r2SCAN gives Be2 F8 Rb3 in R$\bar{3}$m an E$_{f}$ of -3.04 eV/atom.
r2SCAN predicts that Ge6 Ho4 Zn5 in Cmc2$_{1}$ has an E$_{f}$ of -0.64 eV/atom.
r2SCAN predicts that Au3 Cu3 Pt2 in Immm has an E$_{f}$ of -0.06 eV/atom.
r2SCAN predicts that AcCmZr$_{2}$O$_{7}$ in Imma has an E$_{f}$ of -3.71 eV/atom.
r2SCAN gives Mg6In2Ga in P-62m an E$_{f}$ of -0.15 eV/atom.
r²SCAN+rVV10 predicts that Se6 Sn3 Tl2 in C2/m has an E$_{f}$ of -0.43 eV/atom.
r2SCAN predicts that Au1 Fe2 Pd8 in C2/m has an E$_{f}$ of -0.14 eV/atom.
r2SCAN predicts that Ce1 F5 K1 in Immm has an E$_{f}$ of -3.69 eV/atom.
r²SCAN+rVV10 gives K2 Se1 Te2 U1 in C2/m an E$_{f}$ of -1.35 eV/atom.
r²SCAN+rVV10 predicts that Tl2MnNp2Se6 in C2/m has an E$_{f}$ of -1.15 eV/atom.
r²SCAN+rVV10 gives La6AsP2Te3 in C2/m an E$_{f}$ of -1.91 eV/atom.
r²SCAN+U gives Cu2 Mg1 Mn3 O8 in P4$_{3}$32 an E$_{f}$ of -1.80 eV/atom.
r2SCAN predicts that Ag1 Ca2 In5 Pd2 in P4/mbm has an E$_{f}$ of -0.52 eV/atom.
r2SCAN predicts that SrGaPuO5 in C2/c has an E$_{f}$ of -2.83 eV/atom.
r²SCAN+U predicts that F2 Mn2 O1 in C2/c has an E$_{f}$ of -2.52 eV/atom.
r2SCAN gives As2 O12 S1 Zr2 in Cc an E$_{f}$ of -2.22 eV/atom.